DFT results

Crystal	Symmetry	Case	Theory	Density of states within about 0.2 eV of the Fermi energy [states/eV per atom]
Y4LaP5(100) surface	Immm	8.0 Å film	DFT (PBEsol)	0.139
Sc3RhNi2Sn3	-	(10-10) film, about 13 Å thick (on the ordered crystal's own axes), with Y for the outermost Sc	hybrid DFT (HSE06)	0.448
Ni2CoWSi5(11-20) surface	P3m1	5.6 Å film	EV93	0.578
PtTi2(100) surface	I4/mmm	7.8 Å film	rev-vdW-DF2	1.188
MgTi2Nb	P4/mmm	(110) surface, 7.0 Å film	r²SCAN+SOC	1.498
TaSSe	R3m	2D slab, 4 layers	DFT (LDA)	0.794
NbHf3CN2(100) surface	Imm2	11.1 Å film	r²SCAN+SOC	0.473
AuSn	-	(110)-cut slab, about 15 Å thick, with Bi for the outermost Sn	DFT (PBEsol)	0.405